Calculated properties

r²SCAN+rVV10 gives Cl6 Cs3 Tl1 (P2₁/c) a conduction-band effective mass normal to the (001) plane of 1.5 m0, a conduction-band effective mass along b of 1.7 m0 and an electron effective mass along the a axis of 2.4 m0.
r²SCAN gives Ag1 F6 Pd2 (C2/m) a Pugh's ductility index (B/G) of 1.70, a longitudinal speed of sound of 2.48 km/s, a S-wave velocity VS of 1.43 km/s, a mean sound velocity vm of 1.59 km/s, a Debye temperature θD of 184 K and a κL,min of 0.45 W/m-K.
r²SCAN predicts that Fe2 Tb1 Zn20 (Fd3̄m) has an electronic density of states at the Fermi level N(EF) of 0.27 per eV per atom.
r²SCAN+rVV10 predicts that Ca8BiSb5 (I-4) has a bulk modulus B of 42 GPa.
r²SCAN predicts that Mg2 Np1 O8 Pt1 (Cmmm) has a minimum platinum–oxygen bond distance d_min of 1.88 Å, a minimum neptunium–oxygen bond distance d_min of 1.93 Å and a minimum magnesium–oxygen bond distance d_min of 2.06 Å.
r²SCAN predicts that Ni8 Sb1 (I4/mmm) has a calculated VBM–CBM gap of 0.0 eV.
r²SCAN gives Ag6 F12 Zr1 (R3̄) an Ag-site Vzz of 2.62 ×10²¹ V/m², a η of the EFG at Ag of 0.42, a Zr-site Vzz of 2.29 ×10²¹ V/m², a η of the EFG at Zr of 0.00, a size of the Zr NMR quadrupolar coupling CQ of 9.74 MHz and a highest Zr NQR frequency of 2.92 MHz.
r²SCAN+U predicts that Cu1 Mn1 O8 P2 (P2₁/m) has a minimum phosphorus–oxygen bond distance d_min of 1.52 Å, a minimum copper–oxygen bond distance d_min of 1.82 Å and a minimum manganese–oxygen bond distance d_min of 1.87 Å.